{"compound": "Ag2SiSe3(100) slab", "space_group": "#36", "system": "18.0 Å thick film", "method": "DFT (LDA)", "ionisation energy [eV]": 5.54}
{"compound": "GaAl3P2As2", "space_group": "P3m1", "system": "(11-20) surface, 7.9 Å film", "method": "HISS", "ionisation energy [eV]": 6.26}
{"compound": "BaScCuTe3", "space_group": "P21/m", "system": "(001) surface, 9.2 Å film", "method": "DFT-HSE06", "ionisation energy [eV]": 5.22}
{"compound": "copper(II) tantalate(001) slab", "space_group": "#2", "system": "5.9 Å thick film", "method": "rMS-RPBEl", "remark": "not the ground state", "ionisation energy [eV]": 5.16}
{"compound": "Ga5P2Sb3(100) slab", "space_group": "#44", "system": "6.2 Å thick film", "method": "PBEsol+D3(BJ)", "ionisation energy [eV]": 4.91}
{"compound": "LiAlTe2", "space_group": "I-42d", "system": "(110) surface, 11.2 Å film", "method": "HISS", "ionisation energy [eV]": 6.53}
{"compound": "Mg2STe", "space_group": "I-42d", "system": "(110) surface, 10.7 Å film", "method": "TPSS", "ionisation energy [eV]": 5.82}
{"compound": "TaFr2OCl5(100) slab", "space_group": "#107", "system": "14.2 Å thick film", "method": "HISS", "ionisation energy [eV]": 8.17}